We ran r2SCAN+D3(BJ) on the v_S⁰ defect (site 3 of 5) in a sheet of W₂MoS₅Se (supercell size: 27 atoms) (remark: doubtful) and found that its E_vac − E_VBM is 5.80 eV.

When the (110) surface of zinc-blende CdS [F-43m] (8.3 Å film) is calculated with PBE0@PBE, the E_vac − E_VBM is 7.03 eV. Experimentally, CdS (phase not stated) has an ionisation energy of 6.7 eV (single crystal, (110) face, 1x1 surface).

When a 2D slab of trigonal ordered In₀.₅Ga₀.₅Se [P3̄m1, #164] (2 monolayers) is calculated with HSE06@PBE, the E_vac − E_VBM is 5.87 eV.

We ran GGA-PBEsol on a (112̄0)-cut slab of GaP (thickness: approx. 8 Å) and found that its E_vac − E_VBM is 5.59 eV.

When a monoclinic Sc₄AlGaN₆(010) slab [C2/m, #12] (film 9.2 angstroms in thickness) is calculated with GGA-PBE, the E_vac − E_VBM is 3.47 eV.

When a sheet of As4S3Se3 [Cm] (2 layers) is calculated with PBEsol+D3(BJ) (remark: doubtful), the E_vac − E_VBM is 5.34 eV.

We ran HSE06@PBE on an antifluorite Na₂Se(110) slab (film 14.5 angstroms in thickness) and found that its E_vac − E_VBM is 5.26 eV.

We ran BLYP on a sheet of Ge4H (with F for the outermost H) and found that its E_vac − E_VBM is 6.76 eV.

When a 2D slab of monoclinic ordered InTe₀.₅Se₀.₂₅S₀.₂₅ [Pm, #6] (2 monolayers) is calculated with HSE06@PBE (remark: doubtful), the E_vac − E_VBM is 5.33 eV.

We ran HSE06@PBE on a monoclinic ordered Na₀.₅Li₀.₅YSe₂(010) slab [C2/m, #12] (film 8.1 angstroms in thickness) and found that its E_vac − E_VBM is 5.54 eV.

We ran r²SCAN on a 2D slab of monoclinic ordered In₀.₇₅Ga₀.₂₅Se₀.₇₅S₀.₂₅ [Pm, #6] (1-layer) (remark: doubtful) and found that its E_vac − E_VBM is 6.21 eV.

We ran PW91 on an orthorhombic YSc₂In₂N₅(010) slab [Imm2, #44] (film 6.9 angstroms in thickness) and found that its E_vac − E_VBM is 3.94 eV.

When a PbSb2O6-type CaSb₂O₆(112̄0) slab [P3̄1m, #162] (film 10.6 angstroms in thickness) is calculated with r²SCAN, the E_vac − E_VBM is 7.49 eV.

We ran GGA-PBE on the (11-20) surface of Al5P3Sb2 [R3m] (4.1 Å film) and found that its E_vac − E_VBM is 5.58 eV.

When a 2D slab of orthorhombic SnO [Pmn2₁, #31] (3 monolayers) is calculated with PBE+D3(BJ), the E_vac − E_VBM is 4.96 eV. In experiments on SnO (P4/nmm), the ionisation energy is 4.65 eV (film, p-type, measured in air, photoelectron spectroscopy in air).

We ran r²SCAN on a 2D slab of Mg₂CaCl₆ and found that its E_vac − E_VBM is 8.62 eV.

We ran PBE+D3(BJ) on a 2D slab of rhombohedral Mg₂SiSe₆S [R3, #146] (1-layer) (remark: doubtful) and found that its E_vac − E_VBM is 5.67 eV.

We ran PBE+D3(BJ) on a tetragonal ordered NaBr₀.₅Cl₀.₅(110) slab [P4/mmm, #123] (film 11.5 angstroms in thickness) and found that its E_vac − E_VBM is 6.56 eV.

When a 2D slab of orthorhombic ordered GeTe₀.₅Se₀.₅ [Pmc2₁, #26] (1-layer) is calculated with vdW-DF-cx (remark: doubtful), the E_vac − E_VBM is 4.37 eV.

When a 2D slab of rhombohedral MnBiSbTe₄ [R3m, #160] (1-layer) is calculated with DFT-LDA, the E_vac − E_VBM is 4.61 eV.

We ran r2SCAN+rVV10 on a rhombohedral ordered Sn₀.₅Ge₀.₅Se₀.₅Te₀.₅(112̄0) slab [R3m, #160] (film 6.3 angstroms in thickness) and found that its E_vac − E_VBM is 4.61 eV.

We ran optB88-vdW on a trigonal ordered InP₀.₅As₀.₅(112̄0) slab [P3m1, #156] (film 8.4 angstroms in thickness) and found that its E_vac − E_VBM is 5.27 eV.

We ran PBE+D3(BJ) on a 2D slab of monoclinic Hf₂TiS₆ [C2/m, #12] (1-layer) and found that its E_vac − E_VBM is 6.12 eV.

When a 2D slab of monoclinic Pb₅SnO₆ [Pm, #6] (1-layer) is calculated with r2SCAN+rVV10 (remark: doubtful), the E_vac − E_VBM is 4.38 eV.